Computed values

According to HSE06+D3, triclinic Ag2HgSnTeSe3 (space group P1) has a net moment of 0.0 μB/atom.
According to r2SCAN+rVV10, CaSc2Se4 (space group Fd-3m) has a net moment of 0.0 μB/atom.
At the r²SCAN level, triclinic Ag5Se3 (space group P-1) shows a density of 7.46 g/cm³, an energy above competing phases of 46 meV/atom, a cohesive energy of 2.82 eV/atom and a states at Fermi level of 0.32 per eV per atom.
At the r²SCAN level, the (110) surface of cubic V2MnCo3Ga2 (space group Pn-3m) shows a surface energy of 2.3 J/m2.
According to r2SCAN+rVV10, cubic TiNbRu2 (space group Fm-3m) has a net moment of 0.0 μB/atom.
At the r²SCAN level, tetragonal ScInS3 (space group I4_1/amd) shows an energy of formation of -1.5 eV/atom.
At the r²SCAN level, tetragonal CuInSiS4 (space group I-4) shows a volume of 22 Å³/atom.
At the r2SCAN+rVV10 level, monoclinic AgFeMo2O8 (space group P2/c) shows a volume of 12 Å³/atom.
At the r²SCAN level, Mg2CoGa3 (space group P63/mmc) shows a density of 5.61 g/cm³, a cohesive energy of 2.94 eV/atom and a states at Fermi level of 0.415 per eV per atom.
At the PBEsol with ACBN0's U's level, cubic CuInAl4S8 (space group F-43m) shows a mean U of the most electronegative anion's p shell by ACBN0 of 4.6 eV.
According to r2SCAN+rVV10, rhombohedral ordered Bi2Te2.5S0.5 (space group R-3m) has a net moment of 0.0 μB/atom.
According to r²SCAN, the (111) surface of tetragonal Hf2N (space group P4_2/mnm) has a surface energy of 2.2 J/m2.
At the r2SCAN+rVV10 level, monoclinic LaCuI (space group C2/m) shows a shear modulus of 12 GPa and a Young's modulus of 31 GPa.
At the the study of doping limits (r2SCAN, against HSE06's band edges) level, tetragonal ordered Mg0.5Zn0.5S (space group I-42d) shows a p-type doping limit above the valence-band top of 0.15 eV and a n-type doping limit below the conduction-band bottom of 0.16 eV.
At the r2SCAN+rVV10 level, Cu2CdSiSeS3 (space group Cm) shows a density of 4.69 g/cm³, an energy above competing phases of 12 meV/atom and a cohesive energy of 3.88 eV/atom.
According to r²SCAN, the (01-1) surface of triclinic Y8BiSc7O24 (space group P-1) has a surface energy of 1.2 J/m2.
According to HSE, tetragonal LiZn2GaS4 (space group I-42m) has a calculated band gap of 3.8 eV.
At the r2SCAN+rVV10 level, the (10-10) surface of hexagonal Zr5Sb3 (space group P6_3/mcm) shows a surface energy of 1.4 J/m2.
According to RPBE, the (10-1) surface of monoclinic PdIrO4 (space group P2/m) has an adsorption energy of OH by RPBE of 1.23 eV.
According to r2SCAN+rVV10, the (20-3) surface of monoclinic InTe5 (space group Cm) (remark: perhaps lowered by a distortion) has a surface energy of 0.3 J/m2.
At the r²SCAN level, hexagonal Sc3PdAl3Ge2 (space group P-62m) shows a shear modulus of 71 GPa and a Young's modulus of 174 GPa.
According to r2SCAN0, triclinic Y8GaAl7O24 (space group P-1) has a net moment of 0.0 μB/atom.
At the r²SCAN level, Heusler LiNi2Ge (space group Fm-3m) shows a net moment of 0.0 μB/atom.
According to vdW-DF3-opt2, Bi2Se2S (space group R-3m) has a density of 7.26 g/cm³ and an energy above competing phases of -6 meV/atom.
At the r²SCAN level, tetragonal NdRuAsO (space group P4/nmm) shows a volume of 18 Å³/atom.
According to r²SCAN, the (11-21) surface of hexagonal Laves phase HfAl2 has a surface energy of 1.8 J/m2.
At the GGA-PBEsol level, the (111) surface of Pt7Ge (space group Fm-3m) shows a surface energy of 1.6 J/m2.
According to HSE06 (on a learned potential's structures, which DFT didn't relax again where its forces were small, with any size correction from that potential's own relaxations, and in HSE06's lattice), tetragonal V2SiO5 (space group I4_1/amd) has a migration barrier for interstitial Cu along the easiest path, by HSE06 of 1.413 eV.
According to r²SCAN, rhombohedral Pb4Hf3TeO13 (space group R3m) (remark: without LO-TO splitting) has a top optical phonon of 806 cm-1.
At the G0W0 with spin-orbit coupling level, tetragonal ordered Mg0.4Cd0.6Se (space group I-4m2) shows a calculated band gap of 2.6 eV.
According to r2SCAN+rVV10, orthorhombic SrAu3In3 (space group Pmmn) has a net moment of 0.0 μB/atom.
At the r²SCAN level, tetragonal Hf2SiAs3 (space group P-4m2) shows a net moment of 0.0 μB/atom.